According to RPBE on rescaled r2SCAN geometries, a free-standing 0.62 nm thick (111) film of NiSi2 (space group Fm-3m) (6 atomic layers, both faces Si-terminated and cut 0.78 Å above the next Ni layer, with 8 Cl atoms/nm² adsorbed in an ordered layer on the top face, 300 K, current along [10-1]) (remark: not checked against measurements; for the clean film: a slightly lower magnetic state may exist) has a ballistic conductance normalised by that of the bare film for the same transport direction of 0.980.

According to r²SCAN, N on O's site next to interstitial H in monoclinic ZrO2 (space group P21/c) (charge +2, on the O site with 3 Zr at 2.05 to 2.16 Å, atom: N with 1 H at 1.02 Å, 1 O at 1.48 Å and 2 Zr at 2.18 to 2.30 Å, part of the defect) has a ground-state q_Bader(N) of -0.84 e.

According to ωB97M(2)//PBE0-D3(BJ), the gas-phase reaction WCl2(OH)4 → WCl(OH)4 + Cl has a bond dissociation enthalpy at 298 K of 261.4 kJ mol⁻¹.

At the HSE06 + one-dimensional multiphonon theory level, a native oxygen interstitial (O_i) in ZnGaInO4 (space group P2/m) (ordered cation arrangement, net magnetization 1 μB (q = +1), 0 μB (q = 0)) (remark: from an extrapolated curve; other routes probably dominate; such values missed their lab check badly, and real capture can be far faster) shows a σ_p (direct multiphonon, 300 K, q = 0) of 6.5e-17 cm², a σ_p (direct multiphonon, 150 K, q = 0) of 5.6e-17 cm², a σ_p (direct multiphonon, 450 K, q = 0) of 6.8e-17 cm², a C_p (300 K, direct multiphonon capture, defect charge q = 0 before capture) of 5.3e-10 cm³/s and an E_a of the hole-capture cross-section σ_p(T) around 300 K (initial charge state q = 0) of 0.01 eV.

At the r2SCAN+rVV10 level, a surface Cu atom (bonded to H and 9 Cu; level with the adsorbate-free surface's top heavy atom; one of 2 alike) beside the adsorbed product of the step SiH4 → SiH3* + H* on clean (111) surface of copper (surface coverage 1.14 nm⁻²) (remark: the product may have lower forms) shows a bond length d(Cu-H) of 1.71 Å, a lower end of the Cu–Cu bond-length range of 2.49 Å and a max. Cu-Cu bond distance of 2.55 Å.

At the scalar-relativistic r2SCAN level, an isolated neutral Ga–Zr atom pair (best candidate found for the electronic ground state) shows an energy of the next electron configuration found above the lowest at 1.4 Å separation of 0.40 eV, an energy of the next electron configuration found above the lowest at 1.5 Å separation of 0.08 eV, an energy of the next electron configuration found above the lowest at 1.6 Å separation of 0.17 eV, an energy of the next electron configuration found above the lowest at 1.8 Å separation of 0.42 eV, an energy of the next electron configuration found above the lowest at 2 Å separation of 0.09 eV and an energy of the next electron configuration found above the lowest at 2.2 Å separation of 0.43 eV.

According to rev-vdW-DF2, CH3NH on Si-terminated RhSi(011) (MnP prototype, axes b < a < c) has a smallest bond length between N of the adsorbate and Si of the surface of 1.72 Å, a C-H bond length of the adsorbed species of 1.10 Å, a C-N bond length of the adsorbed species of 1.46 Å and a N-H bond length of the adsorbed species of 1.02 Å.

According to CCSD(T)//ωB97X-D3(BJ), the formation of the CF3⁺/O⁻ ion pair in electron collisions with free CF3O molecules (parent molecule: trifluoromethoxy radical) (remark: not checked against measurements) has a reaction threshold energy from thermochemistry at 0 K of 11.79 eV.

According to ωB97X-D3(BJ), gaseous RuCpEt(CO)2⁺ (doublet, cation of: dicarbonyl(cyclopentadienyl)(ethyl)ruthenium) has a center-to-ligand d_min(Ru–C) of 1.958 Å, a max. central atom-ligand distance d(Ru-C) of 2.250 Å, a smallest angle subtended at ruthenium by two bonded carbon atoms of 83 deg, a maximum C–Ru–C valence angle of 99 deg, a lowest value of ∠C–Ru–Cp of 111 deg and a ∠(C–Ru–Cp)_max of 130 deg.

At the DD-r2SCAN level, the gallium vacancy (V_Ga) in zincblende GaAs (space group F-43m) (lowest formation energy configuration for each q) shows a V_rel (q = -2, E_F = VBM) of -12.5 Å3, a V_rel (q = -2, E_F = CBM) of -49.0 Å3, a biaxial strain coefficient of the formation energy ((001) plane, tensile strain positive) in charge state -2, Fermi energy at the valence-band maximum of 67 meV/%, a lowest slope of formation energy vs. tensile strain among defect orientations, uniaxial stress along [110], charge -2, Fermi level at the valence band maximum of 12 meV/% and a strain coefficient of the formation energy (tension positive) for uniaxial loading along [110] with free lateral relaxation, most positive over orientations, charge -2, Fermi level at E_V of 53 meV/%.

At the HSE level, V_O near the SiO2/Si0.75Ge0.25(110) interface, Si0.75Ge0.25 strained to Si (4.7 Å from interface 2 on the amorphous SiO2 side, site bound to 2 Si, Fermi energy at the Si0.75Ge0.25 valence band edge, chemical potential from molecular O2) (remark: one site in one model; not checked against measurements) shows a formation energy, charge state +2 of 7.56 eV, a formation energy, charge state +1 of 7.90 eV and a formation energy, charge state 0 of 5.07 eV.

According to HSE, hydrogen interstitial (H_i) in amorphous In-Ga oxide with In:Ga = 1:1 (mean over 3 sites with 2 Ga around the site, Fermi level at the conduction band minimum, against ½H2) (remark: a learned potential made the glass; not checked against measurements) has a formation energy of the defect with charge -1 (non-hydride configurations excluded at charge -1) of 1.15 eV.